Calculated properties

* F at the bcc W Σ13 (510)[001] symmetric tilt boundary, substituting for W 0.8 Å from the boundary plane, one solute atom per 0.77 nm²: DFT (r2SCAN) (remark: this method missed its lab check; the solute relaxes over 1 Å off that site) E_seg relative to a substitutional site in bulk W (negative if bound) -3.56 eV